MgCp2 adsorbed on bare TiN(100), molecularly adsorbed at 0.86 per nm² by r2SCAN+rVV10 (remark: the program warned about an electronic state) -> Q_Bader(adsorbate), net -0.01 e, work function change upon adsorption -0.38 eV